{"formula": "VW", "sg": "I4_1/amd", "xc": "DFT (PBEsol)", "volume per atom [Å3/atom]": 14.4}
{"formula": "Ta2NbW3", "sg": "Cmmm", "xc": "DFT (r2SCAN)", "volume per atom [Å3/atom]": 16.8}
{"formula": "Sn2PtSe6", "sg": "P-3m1", "case": "uniaxial [11-20] strain of -2.4%", "xc": "DFT-LDA", "volume per atom [Å3/atom]": 22.9}
{"formula": "K2Ge2Si2O7", "sg": "P-3m1", "xc": "DFT (PBE)", "volume per atom [Å3/atom]": 15.6}
{"formula": "Rb2As3", "sg": "Fmmm", "xc": "DFT (PBE)", "volume per atom [Å3/atom]": 37.2}
{"formula": "PtSSe", "sg": "P3m1", "case": "ordered P3m1 structure with 25% unlike-atom pairs", "xc": "MACE-MPA-0+D3(BJ) (machine-learned potential)", "volume per atom [Å3/atom]": 20.4}
{"formula": "Ni3Cu3Sn2", "sg": "R3m", "case": "at 4.5 GPa", "xc": "DFT (r2SCAN)", "volume per atom [Å3/atom]": 12.9}
{"formula": "ordered Ga0.125Al0.875P", "sg": "Pm", "case": "uniaxial [010] strain of +1%", "xc": "DFT (PBEsol)", "volume per atom [Å3/atom]": 20.5}
{"formula": "Ta2Nb4AsP5", "sg": "Cm", "case": "+0.5% uniaxial strain along [001]", "xc": "DFT (PBE)", "volume per atom [Å3/atom]": 16.2}
{"formula": "ZrMoIr2Si2", "sg": "Pmc2_1", "case": "under 2 GPa", "xc": "DFT (r2SCAN)", "volume per atom [Å3/atom]": 14.9}
{"formula": "ordered Zr0.5Ti0.5Pb", "sg": "Pmma", "case": "uniaxial [100] strain of +3%", "xc": "DFT (PBE)", "remark": "doubtful", "volume per atom [Å3/atom]": 23.4}
{"formula": "KYCd2Cl8", "sg": "Cm", "xc": "DFT (PBEsol)", "volume per atom [Å3/atom]": 27.1}